- amorphous InGaZnO4, O atom (bonded to 2 In, 1 Ga and 1 Zn; 2.86 Å from the defect) at interstitial H (charge +1; as a hydroxyl; nearest metals In at 2.5 Å, In at 2.7 Å, Ga at 2.7 Å, Ga at 2.9 Å and In at 3.1 Å): r2SCAN (remark: not checked against measurements; a learned potential made the glass; without the cell's charged background, about 0.2 eV higher per unit of positive charge; with the core hole its sign may differ) initial-state O 1s core-level binding energy shift relative to the O average in the defect-free film 0.22 eV, initial-state chemical shift of the O 1s XPS binding energy from the same atom's defect-free value 0.11 eV